Computed values

PbSr2O3 (P-3m1, #164); r2SCAN meta-GGA; magnetic moment per atom 0.00 μ_B/atom